Computed values

K2PdS2(010) surface [No. 36], t_film = 11.5 Å / DFT-HSE06 / avg. NN distance rNN 2.626 Å / separation of the film's two opposite outermost atomic planes 10.28 Å / closest atom–atom distance 2.359 Å
Y2ScInN4 [Pmm2], (100) surface, 11.9 Å film / DFT-HSE06 / avg. NN distance rNN 2.274 Å / separation of the film's two opposite outermost atomic planes 9.609 Å / closest atom–atom distance 2.155 Å
LiGaSi2O6 clinopyroxene(001) surface [No. 15], t_film = 5.0 Å / DFT-HSE06 / avg. NN distance rNN 1.663 Å / separation of the film's two opposite outermost atomic planes 5.146 Å / closest atom–atom distance 1.563 Å
Sc4SiTe3(100) surface [No. 139], t_film = 11.4 Å / DFT-r2SCAN / avg. NN distance rNN 2.746 Å / separation of the film's two opposite outermost atomic planes 9.164 Å / closest atom–atom distance 2.576 Å
Mg2Sc2Cu(110) surface [No. 139], t_film = 9.2 Å / DFT-r2SCAN / avg. NN distance rNN 2.789 Å / separation of the film's two opposite outermost atomic planes 6.924 Å / closest atom–atom distance 2.619 Å
WNi3Zn2 [P4/mmm], (110) surface, 5.6 Å film / DFT-r2SCAN / avg. NN distance rNN 2.477 Å / separation of the film's two opposite outermost atomic planes 3.929 Å / closest atom–atom distance 2.402 Å
Sn2Si5C [Cm], (010) surface, 3.9 Å film / DFT-r2SCAN / avg. NN distance rNN 2.111 Å / separation of the film's two opposite outermost atomic planes 4.192 Å / closest atom–atom distance 1.791 Å
CrAlSe3 [No. 36], freestanding sheet, 2-layer slab / r2SCAN+rVV10 / avg. NN distance rNN 2.403 Å / out-of-plane distance between the outermost atoms 16.81 Å / avg. interlayer spacing 9.694 Å
CaLaCuTe3(010) surface [No. 11], t_film = 4.3 Å / DFT-HSE06 / avg. NN distance rNN 2.822 Å / separation of the film's two opposite outermost atomic planes 3.484 Å / closest atom–atom distance 2.585 Å
CaPtPdIn(110) surface [No. 216], t_film = 4.7 Å / DFT-r2SCAN / avg. NN distance rNN 2.760 Å / separation of the film's two opposite outermost atomic planes 3.219 Å / closest atom–atom distance 2.724 Å
Ag2RhBr6 [No. 162], freestanding sheet, thickness 1 layer / r2SCAN+D3(BJ) / avg. NN distance rNN 2.557 Å / out-of-plane distance between the outermost atoms 2.934 Å / a 6.764 Å
Hf2GaC [R-3m], (11-20) surface, 8.1 Å film / DFT-r2SCAN / avg. NN distance rNN 2.345 Å / separation of the film's two opposite outermost atomic planes 6.439 Å / closest atom–atom distance 2.146 Å
Cs4BeP2(11-20) surface [No. 166], t_film = 12.0 Å / DFT-HSE06 / avg. NN distance rNN 2.823 Å / separation of the film's two opposite outermost atomic planes 9.659 Å / closest atom–atom distance 1.992 Å
Ge2SnTe4(110) surface [No. 12], t_film = 11.6 Å / DFT-r2SCAN / avg. NN distance rNN 2.745 Å / separation of the film's two opposite outermost atomic planes 11.11 Å / closest atom–atom distance 2.611 Å
CaAuIn(100) surface [No. 62], t_film = 7.3 Å / DFT-r2SCAN / avg. NN distance rNN 2.885 Å / separation of the film's two opposite outermost atomic planes 6.430 Å / closest atom–atom distance 2.770 Å
Pd13Si2 [P-1], (100) surface, 9.7 Å film / DFT-r2SCAN / avg. NN distance rNN 2.464 Å / separation of the film's two opposite outermost atomic planes 9.338 Å / closest atom–atom distance 2.292 Å
CaPd4In2(100) surface [No. 140], t_film = 7.9 Å / DFT-r2SCAN / avg. NN distance rNN 2.756 Å / separation of the film's two opposite outermost atomic planes 6.504 Å / closest atom–atom distance 2.680 Å
indium (In) [No. 176], (10-10) surface, t_film = 10.1 Å / DFT-PBEsol / avg. NN distance rNN 2.960 Å / separation of the film's two opposite outermost atomic planes 7.758 Å / closest atom–atom distance 2.843 Å
Sc5Ir4Ga(110) surface [No. 123], t_film = 4.5 Å / DFT-r2SCAN / avg. NN distance rNN 2.656 Å / separation of the film's two opposite outermost atomic planes 2.396 Å / closest atom–atom distance 2.610 Å
Pd2B [Pnnm], (110) surface, 13.8 Å film / DFT-r2SCAN / avg. NN distance rNN 2.093 Å / separation of the film's two opposite outermost atomic planes 12.94 Å / closest atom–atom distance 2.045 Å
Y2Ni2Te(11-20) surface [No. 187], t_film = 6.0 Å / DFT-r2SCAN / avg. NN distance rNN 2.633 Å / separation of the film's two opposite outermost atomic planes 4.532 Å / closest atom–atom distance 2.216 Å
BaNi3(11-20) surface [No. 166], t_film = 8.1 Å / DFT-r2SCAN / avg. NN distance rNN 2.458 Å / separation of the film's two opposite outermost atomic planes 6.879 Å / closest atom–atom distance 2.302 Å
Ru2AlSi(110) surface [No. 123], t_film = 8.3 Å / DFT-r2SCAN / avg. NN distance rNN 2.495 Å / separation of the film's two opposite outermost atomic planes 6.191 Å / closest atom–atom distance 2.447 Å
CaPtGe(100) surface [No. 44], t_film = 8.6 Å / DFT-r2SCAN / avg. NN distance rNN 2.644 Å / separation of the film's two opposite outermost atomic planes 6.688 Å / closest atom–atom distance 2.433 Å